Simulation summary

Calculations on a Sb adatom on Mo(211) with r²SCAN+rVV10 (remark: the slab's magnetism may be an artefact) yield a nearest-neighbor Mo distance at the saddle point of the minimum-barrier hop of 2.78 angstrom, a saddle-point height over the outermost atom of the clean surface, lowest-energy hopping path of 1.58 angstrom, a q_Bader(TS), lowest-barrier hop of -0.47 e and an abs(μ_spin) on the adatom (Hirshfeld, easiest-hop saddle) of 0.01 μB.